DFT results

crystal  space group  theory  result
LiVSiO4  Cmcm  r2SCAN+U  net moment 0.00 μB per atom
tetragonal GdMg₅Rh₄  No. 83  DFT (r2SCAN)  volume 16.9 Å³ per atom
trigonal Cs₃F₆Mo  No. 162  DFT-PBE  density 3.10 g/cm³; energy above competing phases 29 meV/atom; cohesive energy 4.13 eV/atom
tetragonal GaNb₅Zr₂  No. 123  DFT-PBE  theoretical band gap 0.00 eV
orthorhombic Cl₄O₄TaTc  No. 35  r2SCAN+rVV10  volume 20.6 Å³ per atom
triclinic As₇CsK₂  No. 2  DFT (r2SCAN)  density 3.54 g/cm³; cohesive energy 2.72 eV/atom
K2Fe2Cr3O9  P2  r2SCAN+U  volume 12.9 Å³ per atom
tetragonal K₂ZnF₄ (potassium tetrafluorozincate)  No. 139  PBE0  net moment 0.00 μB per atom